* scandium carbide (Sc₄C₅) (Pbam), (010) facet, outermost layer C, subsurface Sc, C and C: DFT-r2SCAN work function 3.8 eV
* 1T-tantalum carbosulfide (0001) (P-3m1), outermost layer S, subsurface Ta: r2SCAN+rVV10 work function 5.6 eV
* Zr2SnC MAX phase (P63/mmc), (10-11) surface, ending in Sn over Zr and C: DFT-r2SCAN work function 3.9 eV
* rhodium tungsten oxide (Rh₂WO₆) (P4₂/mnm), (001) facet, outermost layer Rh, subsurface 2 O: DFT-r2SCAN work function 4.3 eV
* hafnium gallium nitride (Hf₂GaN) (R-3m), (10-11) facet, outermost layer Hf, subsurface N: DFT-r2SCAN work function 4.0 eV
* Ca₂Ir₃PdGa₄ intermetallic (P-4m2), (101) facet, outermost layer 2 Ca, subsurface IrGa: DFT-r2SCAN work function 2.6 eV
* Ca₅Zn₃ intermetallic (I4/mcm), (110) facet, outermost layer half a layer of Ca₂Zn₂, subsurface 2 Ca: DFT-r2SCAN work function 2.7 eV
* C15 GdIr₂ (111), outermost layer half a layer of Gd, subsurface Ir: DFT-r2SCAN work function 3.7 eV